Compound	Space group	Case	Functional	Remark	Result
diamond-cubic Ge	Fd-3m	Pt on Ge's site, neutral	HSE06 (partly with r2SCAN force constants) + T-matrix	not checked against measurements; rough, as its electronic state depends on the k-points; rough, as an atom is too loosely held to be harmonic; the force constants are rough	frequency of the lowest phonon-scattering resonance, sharp or broad, determined from scattering phase shifts 0.33 THz
monoclinic HfO2	P21/c	Zr on Hf's site next to interstitial Cu, charge -1	r2SCAN	-	atoms-in-molecules (AIM) charge of one hafnium atom 3.9 Å from the defect's center 2.62 e; atoms-in-molecules (AIM) charge of one hafnium atom 4.0 Å from the defect's center 2.65 e; atoms-in-molecules (AIM) charge of one oxygen atom 4.6 Å from the defect's center -1.30 e; atoms-in-molecules (AIM) charge of one hafnium atom 5.0 Å from the defect's center 2.63 e
(In, W) co-doped rutile TiO₂ with 2 In and 1 W on Ti sites in 16 formula units	-	lowest arrangement found, stress-free, space group P1, the ideal rutile cell's axes a ≤ b, single domain at 0 K and fixed strain	PBEsol	the same calculation in r2SCAN+rVV10 missed its lab check; the rutile cell can't hold a distortion that may lower it; the cell is polar, so this may be a frozen ferroelectric's response; undoped rutile TiO2 comes out much too soft	relative permittivity εr in the c direction from the D–E chord between ±1 MV/cm 223; P_ind (1 MV/cm, c axis, stiffer polarity) 17.39 μC/cm²; stored energy density U for a 1 MV/cm field in the less polarizable sense of the c axis 7.95 J/cm³; polarization change ΔP from 0 to 1 MV/cm along the softer of the ±c directions 21.99 μC/cm²; energy storage density at 1 MV/cm in the softer direction along the c axis 10.73 J/cm³
SiH3CH3 adsorbed on Si-terminated CoSi2(111) precovered with 5.4 Co per nm²	-	1.12 nm² cell	rev-vdW-DF2	this method missed its lab check on clean surfaces; an adsorbed state may be short-lived; it may split as it lands	surface binding energy of the adsorbate, Eb (negative if bound) -1.82 eV
indium gallium oxide (amorphous, 1 In per 2 Ga)	-	O atom (bonded to 1 In and 2 Ga; 3.38 Å from the defect) at an O vacancy (charge +2; the missing O was bonded to 1 In and 2 Ga; nearest metals Ga at 1.8 Å, In at 2.1 Å, Ga at 2.6 Å, Ga at 3.2 Å and In at 3.3 Å)	r2SCAN	not checked against measurements; a learned potential made the glass; includes a lasting rearrangement of the glass; without the cell's charged background, about 0.2 eV higher per unit of positive charge; with the core hole its sign may differ	initial-state O 1s core-level binding energy shift relative to the O average in the defect-free film 0.08 eV; defect-induced initial-state shift in the O 1s binding energy of the same atom -0.45 eV
2H-WSe2 (P63/mmc) with P on 2.08% of the Se sites (6.7×10²⁰ cm⁻³)	-	bulk layered crystal, periodic array of neutral dopants, at the undoped r2SCAN+rVV10 lattice, no spin-orbit coupling	r2SCAN on r2SCAN+rVV10 geometries	not checked against measurements; the sampled k-points may miss some valleys	distance of EF below the VB edge 0.286 eV; distance of the Fermi level below the bottom of the conduction band 1.338 eV
wurtzite AlN	-	complex formed by Zr at the Al position and a N interstitial (Zr_Al–Nᵢ), charge -2, Cs symmetry, local vibrational mode: the 2nd highest of 3, mostly of atoms other than the defect's N	r2SCAN	-	mode KE fraction on an N neighbour at 2.31 Å from the defect N (higher value of 2 such neighbours) 0.70; kinetic energy fraction of the mode localized on an Al atom near the defect 0.11; fractional contribution of the defect's nitrogen atom to the kinetic energy of the mode 0.09; mode KE fraction on an N neighbour at 2.31 Å from the defect N (lower value of 2 such neighbours) 0.05
α-cristobalite SiO₂(101) surface with 4.9 single silanol groups per nm²	-	surface O atom (bonded to Si, and to Sb of the adsorbate; 0.3 Å below the adsorbate-free surface's top heavy atom) beside the adsorbed product of the step O-SbCl2* + H2S → O-SbCl(SH)* + HCl (earlier: SbCl3 binds at O-H and loses Cl as HCl), coverage 0.61 per nm²	r2SCAN on r2SCAN+rVV10 geometries	the product may have lower forms	Bader effective charge of oxygen in the ground state -1.46 e
MoO₂I₂(a) → MoOI₂(a) + O(a) on the Mo(321) surface with a preadsorbed hydrogen density of 10.8 atoms/nm²	-	1.11 nm² cell	r2SCAN+rVV10//rev-vdW-DF2	the same calculation in rev-vdW-DF2 missed its lab check on clean surfaces' barriers; the layer rearranges into a higher form than its reference, and a lower one may exist	ETS − E(gas-phase reactant) -5.20 eV; ΔEa,app (covered − clean), with gas-phase reference states 2.43 eV
isolated slab with 6 metal-atom layers built from bulk ferroelectric Pca21 Hf₀.₅Zr₀.₅O₂ in the (001) orientation	-	polar axis c, Hf and Zr in alternate planes, 1×2 cell, with 2 × (OH⁻ added on the positive face and H⁺ added on the negative face), doped with 2 Lu for Hf and 1 O vacancy per 53 Å² cell, dopants in the outermost cation layer at the polarization's positive face	PBEsol on r2SCAN+rVV10 geometries	the same calculation in r2SCAN+rVV10 missed its lab check; includes a lasting rearrangement of the host; includes a rearrangement of a face with the dopants in the middle	E_seg of Lu from mid-film, negative = favorable -0.007 eV per Lu
α-Al₂O₃(0001) (hydroxylated, bridging OH: 15.3 nm⁻²)	-	band of the symmetric Mo-F stretch of F bonded to Mo (one mode per cell) at the reacting site before the step O-H* + (O)2MoF4* → (O)3MoF3* + HF (earlier: MoF6 binds at O-H and loses F as HF, then the grafted group loses F as HF to another O-H), 1.4 nm² cell	r2SCAN+rVV10	not checked against measurements; less sure, as it couples to atoms that were held	IIR per cell (E ⊥ surface) 41 km/mol
amorphous In-Ga-Zn-O (In:Ga:Zn = 1:3:6)	-	O atom (bonded to 1 In, 1 Ga and 1 Zn; 2.86 Å from the defect) at an O vacancy holding one H (charge -1; as H on metal; the missing O was bonded to 4 Zn; nearest metals Zn at 1.6 Å, Zn at 1.8 Å, Zn at 1.8 Å, Zn at 2.3 Å and Zn at 3.1 Å)	r2SCAN	such values missed their lab check; a learned potential made the glass; metals trap two of the electrons, and in HSE06 such forms are almost never as stable as charge +1	¹⁷O C_Q 5.57 MHz; electric field gradient asymmetry parameter 0.18
HCO adsorbed at Ru(10-15) with 1.2 nm⁻² of pre-adsorbed chd	-	1.69 nm² cell, chd: 1,3-cyclohexadiene	rev-vdW-DF2	-	shortest adsorbate-to-substrate C–Ru bond distance 2.08 angstrom; shortest adsorbate-to-substrate H–Ru bond distance 1.88 angstrom; shortest adsorbate-to-substrate O–Ru bond distance 2.17 angstrom; intra-adsorbate C–H bond length 1.21 angstrom; intra-adsorbate C–O bond length 1.37 angstrom
surface SiH₃N(CH₃)₂ splitting into N(CH₃)₂ and SiH₃, all adsorbed, on Co/Si-terminated CoSi(100) precovered with 1.9 C5H5 (Cp) per nm²	-	1.56 nm² cell	harmonic transition-state theory on r2SCAN+rVV10//rev-vdW-DF2	the same calculation in rev-vdW-DF2 missed its lab check on clean surfaces' barriers; it may split as it lands; the slab's lower magnetic state isn't used; may be too fast, as any rise to the separated fragments isn't counted	200 °C forward rate constant, log10(k/s⁻¹) 1.1; 300 °C forward rate constant, log10(k/s⁻¹) 3.2; 400 °C forward rate constant, log10(k/s⁻¹) 4.7
P at the fcc Cu Σ27(115)[1-10] symmetric tilt grain boundary	-	one solute atom per 1.00 nm²	RPBE	only its sign in r2SCAN was checked against measurements	Rice-Wang change in cleavage work per impurity atom (negative when embrittling), impurity left in place on cleavage -0.51 eV
4H-SiC	P63mc	B on Si's site next to F on C's site, 4H polytype, charge +1, spin 1/2, on the hexagonal site of Si and the quasi-cubic site of C, about C1 symmetry, nucleus: Si with 4 C at 1.89 to 1.92 Å, 3.11 Å from the atom with the most spin	HSE06	this charge is never the stable one; the isotropic part lacks core polarization	eigenvalue of A(²⁹Si) closest to zero -102 MHz; intermediate-magnitude principal value of the ²⁹Si hyperfine tensor -103 MHz; ²⁹Si principal hyperfine coupling constant of largest magnitude -105 MHz